Computed values

F-43m GaAs containing 3.4×10²⁰ cm⁻³ of Zr_Ga defects (1.56% of Ga sites), periodically repeated neutral dopants, lattice constants fixed at the undoped r2SCAN values, no SOC / LAK on r2SCAN geometries (remark: not checked against measurements) / doping-induced valence band edge shift (aligned at the host cores) -0.047 eV / valence-band-edge spectral weight after doping 97 % / Zr-projected weight of the valence-band edge 1.1 % / VBM spin splitting (minority − majority) 0.003 eV / conduction-band shift ΔE_c relative to the undoped crystal, aligned at the host cores 0.018 eV / conduction-band-edge spectral weight after doping 95 %
R3m InGaZnO4 with 11.1% of the In atoms replaced by P (1.4×10²¹ cm⁻³), crystalline, separate Ga and Zn layers, periodic dopants (q = 0, site sym. m), undoped r2SCAN cell, w/o SOC / DFT-r2SCAN (remark: not checked against measurements; another form is close in energy, and other methods may prefer it) / doping-induced valence band edge shift (aligned at the host cores) 0.043 eV / valence-band-edge spectral weight after doping 77 % / P-projected weight of the valence-band edge 0.2 %
R3m InGaZnO4 with 11.1% of the Ga atoms replaced by Sb (1.4×10²¹ cm⁻³), crystalline, separate Ga and Zn layers, periodic dopants (q = 0, site sym. m), undoped r2SCAN cell, w/o SOC / LAK on r2SCAN geometries (remark: not checked against measurements; another form is close in energy, and other methods may prefer it) / doping-induced valence band edge shift (aligned at the host cores) 0.001 eV / valence-band-edge spectral weight after doping 97 % / Sb-projected weight of the valence-band edge 0.1 %
α-Ga2O3 (R-3c) with Mo on 1.56% of the Ga sites (6.5×10²⁰ cm⁻³), periodic array of neutral dopants, at the undoped r2SCAN lattice, no spin-orbit coupling / LAK on r2SCAN geometries (remark: not checked against measurements) / doping-induced valence band edge shift (aligned at the host cores) -0.016 eV / valence-band-edge spectral weight after doping 98 % / Mo-projected weight of the valence-band edge 0.1 % / VBM spin splitting (minority − majority) 0.005 eV / conduction-band shift ΔE_c relative to the undoped crystal, aligned at the host cores 0.052 eV / conduction-band-edge spectral weight after doping 98 %